Simulation summary

| compound | space group | system | functional | remark | result |
|---|---|---|---|---|---|
| Cd on W's site in free-standing monolayer 2H-WS2 | - | - | HSE06 | - | most stable charge with Fermi level in mid gap 0.00 e; highest stable charge 1 e; lowest stable charge -1 e |
| GaP | - | (Mg_{Ga}–O_{P}) defect complex, ground-state structure at each charge state q | DD-r²SCAN | not checked against measurements | transition level above valence band (-1/-2) 1.88 eV; pressure coefficient of the transition level's height above the valence band (-1/-2) -8 meV/GPa; pressure coefficient of the transition level's depth below the conduction band (-1/-2) -10 meV/GPa |
| N vacancy near the interface of SiO2 on Si3N4 (model 2) | - | at a depth of 2.2 Å in amorphous Si₃N₄ from interface 2, 3-fold coordinated by Si | TASK | one site in one model; the same calculation in HSE06 missed its lab check | transition level above valence band of amorphous Si3N4 (+1/-1) 2.47 eV |
| h-BN | P63/mmc | B on N's site next to C on N's site, at the measured lattice, charge -1, atom: C with 3 B at 1.49 to 1.51 Å, part of the defect | HSE06 ΔSCF on r²SCAN geometries | such values missed their lab check | core-level C 1s binding-energy shift (relative to C on N's site at charge -1) 0.75 eV |
| SiBr₂I₂* → SiBrI₂* + Br* on the Si/Ti-terminated C54-TiSi₂(131) surface (lattice parameters a < b < c) | - | - | harmonic transition-state theory on RPBE//rev-vdW-DF2 | it probably has a faster way to split; an earlier saddle may be higher; a reactant or product has no intact minimum | log10 of the backward rate constant in s⁻¹ (300 °C, per site at unit coverages) -1.2 |
| NF3 adsorbed on aminated monoclinic HfO2(001), with 3.8 bridging NH2 and 3.8 bridging OH per nm² | - | coverage 0.95 per nm², intact | RPBE-D3//r²SCAN+rVV10 | not checked against measurements; the surface is metastable, as it has a lower form; at best metastable, as a reacted form is lower in r2SCAN+rVV10 | adsorption energy (negative if bound) -0.12 eV |
| AbC/CbA-stacked SnSSe over SnS₂ (Se, Sn and S planes from the bottom up) | - | atomic planes listed from the bottom, A/B/C for anions, layers strained to share one in-plane unit cell | optB86b-vdW | not checked against measurements; sensitive to the choice of valence shells | energy relative to AbC AcB stacking 87.62 meV per unit cell; interlayer spacing between the facing atomic planes 3.747 Å |
| gaseous SH | - | name: sulfanyl radical | binary-encounter-Bethe (BEB) theory on G0W0 levels//ωB97X-D3(BJ) | not checked against measurements | total electron-impact ionization cross section at 100 eV 3.95 Å²; total electron-impact ionization cross section at 200 eV 2.93 Å²; total electron-impact ionization cross section at 500 eV 1.63 Å²; total electron-impact ionization cross section at 1000 eV 0.965 Å² |